formula  system  functional  remark  ¹⁷O quadrupolar coupling constant C_Q [MHz]  asymmetry parameter of the nuclear quadrupole interaction
a-InGaZnO₄ (cooling rate 270 K/ps)  O atom (bonded to 1 In and 2 Ga at 1.84 to 2.12 Å), sample 4, generated by quenching, no defect introduced  r²SCAN  such values missed their lab check; a learned potential made the glass  5.08  0.47